DFT results

GdYIr3Ga (R3m) by PBEsol+U (remark: doubtful: it includes the strain energy of another functional's geometry) → energy of mixing from Y2Ir3Ga and Gd2Ir3Ga in the R-3m structure 1.410 meV/atom